Simulation summary

In3Al2N4As in R3m, (11-20) surface, 5.3 Å film / PET-MAD-S 1.6 (machine-learned potential) / specific surface energy: 1.14 J/m^2
Ta$_4$SnC$_2$As in P$\bar{6}$m2, No. 187, (11$\bar{2}$0) face, thickness t = 4.9 Å / DFT (PBEsol) / specific surface energy: 2.40 J/m^2
IrCuZnGa in I$\bar{4}$m2, No. 119, (100) face, thickness t = 9.5 Å / TM (remark: doubtful: it includes the strain energy of another functional's geometry) / specific surface energy: 2.02 J/m^2
tolovkite (IrSbS), (001) face, thickness t = 15.1 Å / r2SCAN+rVV10 / specific surface energy: 1.52 J/m^2
RuCo$_4$Ni in Amm2, No. 38, (010) face, thickness t = 3.8 Å / r2SCAN meta-GGA (remark: doubtful) / specific surface energy: 2.51 J/m^2
ReFeP in Pnma, No. 62, (010) face, thickness t = 3.7 Å / PET-OMat-S (machine-learned potential) / specific surface energy: 2.23 J/m^2
La$_2$CoAg in P2$_1$/m, No. 11, (010) face, thickness t = 6.7 Å / DFT (PBEsol) / specific surface energy: 0.78 J/m^2
PbMn$_2$O$_6$ in P$\bar{3}$1m, No. 162, (11$\bar{2}$0) face, thickness t = 4.9 Å / HSE06 hybrid DFT (remark: not the ground state; doubtful: it includes the strain energy of another functional's geometry) / specific surface energy: 1.36 J/m^2
TaMo$_6$ in R$\bar{3}$m, No. 166, (0001) face, thickness t = 6.4 Å / DFT (PBEsol) / specific surface energy: 3.57 J/m^2
In$_2$Ga$_3$PAs$_4$ in Imm2, No. 44, (010) face, thickness t = 10.2 Å / r2SCAN meta-GGA / specific surface energy: 0.68 J/m^2
Ir2Pt in I4/mmm, (100) surface, 6.8 Å film / MS-B86bl (remark: doubtful: it includes the strain energy of another functional's geometry) / specific surface energy: 2.81 J/m^2
Li$_2$BaCaP$_2$ in P$\bar{3}$m1, No. 164, (11$\bar{2}$0) face, thickness t = 6.6 Å / SCAN+rVV10 (remark: doubtful: it includes the strain energy of another functional's geometry) / specific surface energy: 0.90 J/m^2
TaW$_2$Mo$_2$ in R$\bar{3}$m, No. 166, (0001) face, thickness t = 9.1 Å / HSE06 hybrid DFT (remark: doubtful: it includes the strain energy of another functional's geometry) / specific surface energy: 3.38 J/m^2
Ga5N2P2As in Imm2, (100) surface, 3.6 Å film / GAM (remark: doubtful: it includes the strain energy of another functional's geometry) / specific surface energy: 0.34 J/m^2
hexagonal close-packed Sn, (11$\bar{2}$0) face, thickness t = 8.4 Å / rVV10 (remark: doubtful: it includes the strain energy of another functional's geometry) / specific surface energy: 0.54 J/m^2; vs observed: Sn (I41/amd): mean surface energy = 0.685 J/m² (in Sn vapour, wire stretching)
In$_2$Ga$_3$AsSb$_4$ in R3m, No. 160, (11$\bar{2}$0) face, thickness t = 6.6 Å / PET-MAD-S 1.6 (machine-learned potential) / specific surface energy: 0.55 J/m^2